First-principles data

## process e⁻ + SnCl(NH2) → SnCl + NH2⁻ (dissociative attachment, gas phase)
CCSD(T)//ωB97X-D3(BJ) results
remark: not checked against measurements
thermochemical onset at 0 K: 2.56 eV

## elementary step AlHBr2* → AlBr2* + H* at the Al/Sc-terminated (111) surface of Al3Sc
optB88-vdW//rev-vdW-DF2 results
remark: the same calculation in rev-vdW-DF2 missed its lab check
activation energy from the adsorbed reactant: 0.18 eV
transition-state energy referenced to the vapour-phase reactant: -1.74 eV

## Mo(110), with half a layer of O in threefold hollows (2×1) versus amorphous SiO2 with 4.1 OH per nm², initial uptake of HfCl4 with no inhibitor, P_prec = 10 Pa
transition-state theory on rev-vdW-DF2//r2SCAN+rVV10 (no better than guessing on published processes) results
remark: this method missed its lab check on sticking probabilities; first steps on ideal surfaces, not a film's selectivity; one patch of a glass that a learned potential made; the slab has a lower form; this approach missed its lab check on selectivity; uptake on O-covered Mo may be too high
log10 of the uptake rate on O-covered Mo over that on SiO2 (150 °C): 0.1
log10 of the uptake rate on O-covered Mo over that on SiO2 (250 °C): 0.4
log10 of the uptake rate on O-covered Mo over that on SiO2 (350 °C): 0.9

## the gas-phase insertion MoF5 + SiCl2 → Mo(SiCl2F)F4
CCSD(T)//ωB97X-D3(BJ) results
remark: the same calculation in ωB97M-V missed its lab check on transition metals' reaction enthalpies
reaction enthalpy ΔHr (298 K): -207.6 kJ mol⁻¹